Calculated properties

- spinel ZnNi₂O₄: PET-OMat-S (machine-learned potential) energy relative to the I41/a structure 6.15 meV/atom